With r²SCAN, we obtain for Au2InPtSr (Imm2) a ρλ product along the least favorable axis of 17.7 ×10⁻¹⁶ Ω m².
With HSE, we obtain for KGa(SO4)2 (C2/m) a calculated energy band gap of 6.8 eV.
With r2SCAN+SOC, we obtain for AlBiO3 (R-3c) a valence-band spin-splitting energy of 0.00 meV, a linear spin-splitting coefficient for holes of 0.00 eV Å, a SOC-induced conduction-band spin splitting of 0.00 meV and a spin-splitting parameter α of the conduction band of 0.00 eV Å.
With r²SCAN, we obtain for CGe2Mn2Sc2 (C2/m) a Sc 3d partial density of states at the Fermi level per eV per Sc atom of 0.44, a Mn 3d partial density of states at the Fermi level per eV per Mn atom of 0.73, a Ge 4s partial density of states at the Fermi level per eV per Ge atom of 0.021, a Ge 4p partial density of states at the Fermi level per eV per Ge atom of 0.18 and a C 2p partial density of states at the Fermi level per eV per C atom of 0.059.